Calculated properties

According to HSE06 hybrid DFT, a (100) film of Y5P4S (about 9 Å thick ({310} on the underlying cubic axes)) has a mean density of states in a window of roughly ±0.2 eV centred on EF of 0.196 states/eV per atom.
At the HISS level, the (110) surface of MgZr4Cu in P4/mmm, #123 (8.8 Å thick film) (remark: doubtful: the average over energy may be far from the value at the Fermi level itself, and can even change the other way) shows a mean density of states in a window of roughly ±0.2 eV centred on EF of 0.654 states/eV per atom.
At the GGA-PBEsol level, the (10-10) surface of Zr2VFe3 in P6_3/mmc, #194 (8.7 Å thick film) (remark: doubtful) shows a mean density of states in a window of roughly ±0.2 eV centred on EF of 1.126 states/eV per atom, a spin polarization around the Fermi energy of -5.50 % and a maximum site-projected spin moment of 1.976 Bohr magnetons.
According to HSE06 hybrid DFT, the (110) surface of Sr3CaZn2 in P4mm (10.9 Å film) has a mean density of states in a window of roughly ±0.2 eV centred on EF of 0.832 states/eV per atom.
According to r²SCAN+rVV10, the (001) surface of CrAl8 in I4/mmm, #139 (3.9 Å thick film) (remark: doubtful) has a mean density of states in a window of roughly ±0.2 eV centred on EF of 0.556 states/eV per atom and a spin polarization around the Fermi energy of -12.68 %.
At the EV93 level, InBiS2 in C2/m shows a mean density of states in a window of roughly ±0.2 eV centred on EF of 0.146 states/eV per atom.
At the DFT-LDA level, the (001) surface of Pu2Pt in Pnma, #62 (9.2 Å thick film) shows a mean density of states in a window of roughly ±0.2 eV centred on EF of 4.226 states/eV per atom, a spin polarization around the Fermi energy of 86.36 % and a maximum site-projected spin moment of 5.054 Bohr magnetons.
At the HSE06 hybrid DFT level, a (0001) film of Sc3Rh2 (roughly 11 Å in thickness, outermost Sc sites occupied by Hf) shows a mean density of states in a window of roughly ±0.2 eV centred on EF of 0.588 states/eV per atom.
According to optPBE-vdW, a (100) film of Ca2CuFeO3S (about 8 Å thick, with Co for the outermost Fe) (remark: doubtful) has a mean density of states in a window of roughly ±0.2 eV centred on EF of 0.356 states/eV per atom.
At the HSE06 hybrid DFT level, Si5C3 in P3m1, #156 shows a mean density of states in a window of roughly ±0.2 eV centred on EF of 0.145 states/eV per atom.
According to GGA-PBEsol, the (11-20) surface of ScAgGe in P-6m2 (4.3 Å film) has a mean density of states in a window of roughly ±0.2 eV centred on EF of 0.824 states/eV per atom.
According to HSE03, Mo3N2 in R-3c, #167 has a mean density of states in a window of roughly ±0.2 eV centred on EF of 0.484 states/eV per atom.
According to DFT-LDA, the (11-20) surface of Mo4GaGeC2 in P-6m2, #187 (6.2 Å thick film) has a mean density of states in a window of roughly ±0.2 eV centred on EF of 0.758 states/eV per atom.
At the HSE06 hybrid DFT level, SnSi3C in Imm2 shows a mean density of states in a window of roughly ±0.2 eV centred on EF of 0.031 states/eV per atom.
At the AM05 level, the (100) surface of SrLa2Sn2 in P4/mbm, #127 (4.5 Å thick film) shows a mean density of states in a window of roughly ±0.2 eV centred on EF of 1.195 states/eV per atom.
At the HSE06 hybrid DFT level, the (100) surface of Pt4Zn3Ga in I4/mmm (8.0 Å film) shows a mean density of states in a window of roughly ±0.2 eV centred on EF of 0.250 states/eV per atom.